* diamond-cubic Ge [Fd-3m], interstitial Si, neutral: DFT (r2SCAN) distance from Si to Ge (the 5th nearest Ge) 3.06 Å, stretching force constant between Si and Ge (the 5th nearest Ge) 0.6 eV/Å², distance from Si to Ge (the 6th to 7th nearest Ge) 3.10 Å, stretching force constant between Si and Ge (the 6th to 7th nearest Ge) 0.5 eV/Å²